Simulation summary

formula & system & theory & remark & equilibrium charge state for any Fermi level position in the Si gap [e] \\
\hline
a regular Si atom (as a self-trapping site) near the interface of Si4O5N2 on Si(001) & 1.8 Å into the amorphous Si4O5N2 from interface 1, at a site bonded to 4 N & HISS & one site in one model; shallow levels aren't counted & 0.00 \\
O_i near the interfaces of ZrO$_2$ with a SiO$_2$ interlayer on Si(001) & 1.5 Å into the amorphous SiO2 from interface 3, the second interface of SiO2 with ZrO2, bonded to 1 O + 1 Si at charge 0, bonded to 2 Si at charge -2 & r2SCAN & one site in one model; shallow levels aren't counted & -2 \\
V_O near the Si$_2$N$_2$O/Si(001) interface & site in the amorphous Si$_2$N$_2$O film, 2.7 Å off interface 1, CN = 2 (Si) & r2SCAN & one site in one model; shallow levels aren't counted; the defect moves or rebonds away from this site & 0.00 \\
Si dangling bond (backed by three O) with Sb in place of the Si near the interface of nitrided SiO2 on Si(001) & 5.9 angstroms inside the SiO$_2$ (amorphous) from interface 1 & r2SCAN & one site in one model; shallow levels aren't counted & 0.00 \\
B_Si–H complex near the Si(001)/HfO$_2$ interface & 3.1 Å deep in Si, interface 1, top HfO$_2$/Si(001) interface & r2SCAN & one site in one model; shallow levels aren't counted; the passivant doesn't stay bonded at the defect; its depth differs with its charge & 0.00 \\
V_O near the HfSiO$_4$/Si(001) interface & interface 2: lower (001) Si face in contact with HfSiO$_4$, site 1.2 Å inside a-HfSiO$_4$, coordinated by 1 Hf + 1 Si & r2SCAN & one site in one model; shallow levels aren't counted & 0.00 \\
N dangling bond backed by two Si in which O replaces the N, near the interface of Si$_3$N$_4$ on Si(001) & 0.4 angstroms inside the Si$_3$N$_4$ (amorphous) from interface 1 & HSE06 & one site in one model; shallow levels aren't counted & 0.00 \\